{"formula": "a-SiO₂ (4.1 Si-CH₃/nm²)", "case": "reaction HfCp(NMe2)3 → Hf(C5H5)(NMe2)2* + NMe2* (opening one of the surface's Si-O bonds; HfCp(NMe2)3 = (cyclopentadienyl)tris(dimethylamido)hafnium), 10 Pa gas pressure, 1.45 nm² cell", "xc": "transition-state theory on r²SCAN+rVV10", "remark": "this method missed its lab check on sticking probabilities; an unconfirmed saddle; may include the release of crowding strain; one patch of a glass that a learned potential made; the product can fall back, so it assumes a further step that takes 1 s; the slab may have a lower form; with estimated vibrations", "log10(r_net / s⁻¹) per site at 150 °C, competing reactions neglected": -12.6, "log10(r_net / s⁻¹) per site at 250 °C, competing reactions neglected": -13.3, "log10(r_net / s⁻¹) per site at 350 °C, competing reactions neglected": -13.7, "log10(r_net / s⁻¹) per site at 450 °C, competing reactions neglected": -14.0}
{"formula": "amorphous Al2O3 with 7.2 OH per nm²", "case": "reaction SiHCl3 → SiHCl2* + Cl*, 1.11 nm² cell, gas at 10 Pa", "xc": "transition-state theory on rev-vdW-DF2//r²SCAN+rVV10", "remark": "this method missed its lab check on sticking probabilities; a product has no bond to the surface, and might desorb; includes a surface proton's move; one patch of a glass that a learned potential made; other bonds change too; the product can fall back, so it assumes a further step that takes 1 s; the slab has a lower form; with estimated vibrations", "log10(r_net / s⁻¹) per site at 150 °C, competing reactions neglected": -4.1, "log10(r_net / s⁻¹) per site at 250 °C, competing reactions neglected": -5.9, "log10(r_net / s⁻¹) per site at 350 °C, competing reactions neglected": -7.2, "log10(r_net / s⁻¹) per site at 450 °C, competing reactions neglected": -8.1}
{"formula": "amorphous Si₃N₄ with surface densities of 4.3 NH₂ and 4.3 NH per nm²", "case": "reaction N-H* + MoCl5 → N-MoCl4* + HCl at a full inhibitor layer of 1,2-ethanedithiol (bound by ethanedithiol + NH2* → C2H5S2* + NH3; 3.4 per nm²), 10 Pa gas pressure, 1.16 nm² cell", "xc": "transition-state theory on rev-vdW-DF2//r²SCAN+rVV10", "remark": "not checked against measurements; its edge-sharing tetrahedra may be unusually reactive; one patch of a glass that a learned potential made; the reference layer relaxed to a lower form; the slab has a lower form; with estimated vibrations", "log10(r_net / s⁻¹) per site at 250 °C, competing reactions neglected": -14.3, "log10(r_net / s⁻¹) per site at 400 °C, competing reactions neglected": -11.6, "log10(r_net / s⁻¹) per site at 550 °C, competing reactions neglected": -9.8}
{"formula": "bare W(110)", "case": "reaction Hf(NEtMe)4 → C12H31HfN4* + H* (by C-H scission; Hf(NEtMe)4 = tetrakis(ethylmethylamido)hafnium) at a full inhibitor layer of butanal (bound by butanal → C4H7O* + ½ H2; 4.0 per nm²), 1.48 nm² cell, gas at 10 Pa", "xc": "transition-state theory on r²SCAN+rVV10", "remark": "not checked against measurements; an unconfirmed saddle; assumes that the H is carried off; with estimated vibrations", "log10(r_net / s⁻¹) per site at 150 °C, competing reactions neglected": -21.0, "log10(r_net / s⁻¹) per site at 250 °C, competing reactions neglected": -18.4, "log10(r_net / s⁻¹) per site at 350 °C, competing reactions neglected": -16.6}
{"formula": "bare TiN(100)", "case": "reaction Ru(dmbd)(CO)3 → Ru(CO)3* + dmbd* (Ru(dmbd)(CO)3 = tricarbonyl(2,3-dimethylbutadiene)ruthenium) at a full inhibitor layer of pyridine (bound by pyridine → C5H4N* + ½ H2; 4.5 per nm²), 1.78 nm² cell, gas at 10 Pa", "xc": "transition-state theory on rev-vdW-DF2//r²SCAN+rVV10", "remark": "not checked against measurements; from a constrained structure, not a true saddle; its electronic state is in doubt; the final products' energy is unknown; with estimated vibrations", "log10(r_net / s⁻¹) per site at 150 °C, competing reactions neglected": -73.2, "log10(r_net / s⁻¹) per site at 250 °C, competing reactions neglected": -59.9, "log10(r_net / s⁻¹) per site at 350 °C, competing reactions neglected": -50.8}
{"formula": "clean (110) surface of molybdenum", "case": "reaction MoO2(acac)2 → MoO(acac)2* + O* (MoO2(acac)2 = bis(acetylacetonato)dioxomolybdenum) at a full inhibitor layer of butanethiol (bound by BuSH → C4H9S* + ½ H2; 5.9 per nm²), 10 Pa gas pressure, 1.54 nm² cell", "xc": "transition-state theory on optB88-vdW//r²SCAN+rVV10", "remark": "not checked against measurements; from a constrained structure, not a true saddle; the final products' energy is unknown; with estimated vibrations", "log10(r_net / s⁻¹) per site at 150 °C, competing reactions neglected": -60.9, "log10(r_net / s⁻¹) per site at 250 °C, competing reactions neglected": -50.3, "log10(r_net / s⁻¹) per site at 350 °C, competing reactions neglected": -43.1}
{"formula": "Cu₂O(100) with 5.6 bridging OH/nm² (model of native copper oxide)", "case": "reaction [C4H9S]* + MoCl5 → Cl* + [C4H9S]MoCl4 at a full inhibitor layer of butanethiol (bound by BuSH + OH* → C4H9S* + H2O; 5.6 per nm²), less one molecule per cell,, 10 Pa gas pressure, 1.43 nm² cell", "xc": "transition-state theory on rev-vdW-DF2//r²SCAN+rVV10", "remark": "not checked against measurements; from a constrained structure, not a true saddle; the products lie above the transition state; with estimated vibrations", "log10(r_net / s⁻¹) per site at 250 °C, competing reactions neglected": -5.2, "log10(r_net / s⁻¹) per site at 400 °C, competing reactions neglected": -4.3, "log10(r_net / s⁻¹) per site at 550 °C, competing reactions neglected": -3.7}
{"formula": "clean (0001) surface of ruthenium", "case": "reaction MoO2Cl2 → MoOCl2* + O* at a full inhibitor layer of butylphosphonic acid (bound by BuPO3H2 → PC4H10O3* + ½ H2; 5.7 per nm²), 10 Pa gas pressure, 1.57 nm² cell", "xc": "transition-state theory on optB88-vdW//r²SCAN+rVV10", "remark": "not checked against measurements; an inhibitor lifts off the surface, over an unknown barrier; from a constrained structure, not a true saddle; includes a rearrangement of the surface; other bonds change too; the adsorbed precursor is ionized, so this holds only at about one per cell; the inhibitors move aside, over an unknown barrier; the product can fall back, so it assumes a further step that takes 1 s; the reference layer relaxed to a lower form; the top may be a constrained point on the way into the layer; with estimated vibrations", "log10(r_net / s⁻¹) per site at 250 °C, competing reactions neglected": -11.8, "log10(r_net / s⁻¹) per site at 400 °C, competing reactions neglected": -11.6, "log10(r_net / s⁻¹) per site at 550 °C, competing reactions neglected": -12.0}
{"formula": "amorphous HfO₂ with 6.7 OH per 100 Å² of surface", "case": "reaction [C2H3O2]* + Hf(OtBu)4 → OtBu* + [C2H3O2]Hf(OtBu)3* (Hf(OtBu)4 = tetrakis(tert-butoxo)hafnium) at a full inhibitor layer of acetic acid (bound by AcOH + OH* → C2H3O2* + H2O; 6.7 per nm²), 10 Pa gas pressure, 1.19 nm² cell", "xc": "transition-state theory on ωB97M-V//r²SCAN+rVV10", "remark": "not checked against measurements; crowded by its periodic images; from a constrained structure, not a true saddle; one patch of a glass that a learned potential made; other bonds change too; the product can fall back, so it assumes a further step that takes 1 s; with estimated vibrations", "log10(r_net / s⁻¹) per site at 150 °C, competing reactions neglected": -29.0, "log10(r_net / s⁻¹) per site at 250 °C, competing reactions neglected": -27.5, "log10(r_net / s⁻¹) per site at 350 °C, competing reactions neglected": -26.5}
{"formula": "clean (111) surface of copper", "case": "reaction Hf(OtBu)4 → Hf(OtBu)3* + OtBu* (Hf(OtBu)4 = tetrakis(tert-butoxo)hafnium) at a full inhibitor layer of aniline (bound by aniline → C6H6N* + ½ H2; 5.4 per nm²), less one molecule per cell,, 10 Pa gas pressure, 1.48 nm² cell", "xc": "transition-state theory on rev-vdW-DF2//r²SCAN+rVV10", "remark": "not checked against measurements; a surface atom is drawn up, over an unknown barrier; from a constrained structure, not a true saddle; the final products' energy is unknown; the inhibitors move aside, over an unknown barrier; with estimated vibrations", "log10(r_net / s⁻¹) per site at 150 °C, competing reactions neglected": -45.0, "log10(r_net / s⁻¹) per site at 250 °C, competing reactions neglected": -37.3, "log10(r_net / s⁻¹) per site at 350 °C, competing reactions neglected": -32.0}
{"formula": "Cl-terminated Si(100)-(2×1), one Cl per surface dimer atom", "case": "reaction Cl* + Ge2H6 → H* + GeH2(GeH3)Cl, 10 Pa gas pressure, 1.18 nm² cell", "xc": "transition-state theory on r²SCAN+rVV10", "remark": "this method missed its lab check on sticking probabilities", "log10(r_net / s⁻¹) per site at 150 °C, competing reactions neglected": -16.4, "log10(r_net / s⁻¹) per site at 250 °C, competing reactions neglected": -13.3, "log10(r_net / s⁻¹) per site at 350 °C, competing reactions neglected": -11.1, "log10(r_net / s⁻¹) per site at 450 °C, competing reactions neglected": -9.5}